DFT results

Calculations on inward diffusion of B at the ferromagnetic Ni(111) surface (2.1 B atoms/nm², from its most stable site on the surface to that up to 2.15 Å deep) with RPBE on rescaled rev-vdW-DF2 geometries (remark: not checked against measurements) yield a zero-point-exclusive overall barrier height of 0.82 eV.